Calculated properties

With HISS, we obtain for O interstitial near the o-Hf₀.₅Zr₀.₅O₂(100)/a-Al₂O₃ interface (amorphous Al₂O₃ layer, 2.4 Å away from interface 1, bonded to 4 aluminum atom(s) when the charge is 0 and 3 when it is -2) (remark: one site in one model; not converged with the cell's size; the same calculation in HSE06 missed its lab check) an effective correlation energy U (charge -1) of -0.83 eV.